At the r2SCAN on HSE06 geometries level, Fe on Ga's site next to Zn on Ga's site in β-Ga2O3 (C2/m) (charge -1, spin 5/2, on the Ga site with 4 O at a mean 1.84 Å and the Ga site with 6 O at a mean 2.00 Å, about C1 symmetry, nucleus: Fe with 6 O at 1.88 to 2.17 Å, part of the defect and with the most spin) (remark: transition-metal guests' couplings missed their lab check; the orbital term is left out, and may be large) shows an isotropic ⁵⁷Fe hyperfine coupling constant A_iso of -15.8 MHz and an axial component T of the ⁵⁷Fe hyperfine tensor (A∥ = a_iso + 2T) of 0.11 MHz. According to r2SCAN on HSE06 geometries, the Fe_Ga–Zn_Ga center in wurtzite GaN (charge 0, spin 2, about C1 symmetry, nucleus: Fe with 4 N at 1.87 to 1.95 Å, part of the defect and with the most spin) (remark: transition-metal guests' couplings missed their lab check; the orbital term is left out, and may be large) has an isotropic ⁵⁷Fe hyperfine coupling constant A_iso of -10.8 MHz and an axial component T of the ⁵⁷Fe hyperfine tensor (A∥ = a_iso + 2T) of 2.14 MHz. At the DD-PBE0 on HSE06 geometries level, the Fe_Mg defect in MgO (Fm-3m, no. 225) (charge -1, spin 3/2, about D2h symmetry, nucleus: Fe with 6 O at 2.22 to 2.23 Å, part of the defect and with the most spin) (remark: transition-metal guests' couplings missed their lab check; the orbital term is left out, and may be large) shows an isotropic ⁵⁷Fe hyperfine coupling constant A_iso of -23.0 MHz and an axial component T of the ⁵⁷Fe hyperfine tensor (A∥ = a_iso + 2T) of -3.72 MHz.